In0.8125Ga0.1875As0.625Sb0.375/In0.5625Al0.0625Ga0.375As0.5Sb0.5 on GaSb(001) by HSE06 + spin-orbit coupling => electron barrier from the first layer into the second 0.219 eV, hole barrier from the first layer into the second 0.037 eV, theoretical first layer's gap 0.120 eV, theoretical second layer's gap 0.375 eV
interface of gallium antimonide with InAs0.9375Sb0.0625, strained to InAs (001) by HSE06 + spin-orbit coupling => electron barrier from the first layer into the second -0.900 eV, hole barrier from the first layer into the second 0.501 eV, theoretical first layer's gap 0.610 eV, theoretical second layer's gap 0.212 eV
interface of Al0.5Ga0.5As with Al0.9375Ga0.0625As, strained to In0.5Ga0.5P (001) by HSE06 + spin-orbit coupling => electron barrier from the first layer into the second -0.227 eV, hole barrier from the first layer into the second 0.257 eV, theoretical first layer's gap 1.953 eV, theoretical second layer's gap 1.982 eV
Cd0.3125Mg0.6875S/Zn0.8125Cd0.1875S0.375Se0.625 on GaAs(001) by HSE06 + spin-orbit coupling => electron barrier from the first layer into the second -0.200 eV, hole barrier from the first layer into the second -0.994 eV, theoretical first layer's gap 3.526 eV, theoretical second layer's gap 2.332 eV
interface of AlP0.1875Sb0.8125 with indium arsenide, strained to InAs (001) by HSE06 + spin-orbit coupling => electron barrier from the first layer into the second -1.156 eV, hole barrier from the first layer into the second 0.116 eV, theoretical first layer's gap 1.340 eV, theoretical second layer's gap 0.300 eV
interface of In0.5625Al0.25Ga0.1875As with In0.3125Ga0.6875As0.4375Sb0.5625, strained to GaSb (001) by HSE06 + spin-orbit coupling => electron barrier from the first layer into the second 0.090 eV, hole barrier from the first layer into the second -0.391 eV, theoretical first layer's gap 0.560 eV, theoretical second layer's gap 0.259 eV
In0.3125Al0.6875As0.875Sb0.125/In0.5Ga0.5P0.75Sb0.25 on InP(001) by HSE06 + spin-orbit coupling => electron barrier from the first layer into the second -0.280 eV, hole barrier from the first layer into the second -0.211 eV, theoretical first layer's gap 1.535 eV, theoretical second layer's gap 1.043 eV
interface of cadmium telluride with Hg0.5625Zn0.4375Te, strained to CdTe (001) by HSE06 + spin-orbit coupling => electron barrier from the first layer into the second -0.502 eV, hole barrier from the first layer into the second -0.362 eV, theoretical first layer's gap 1.266 eV, theoretical second layer's gap 0.402 eV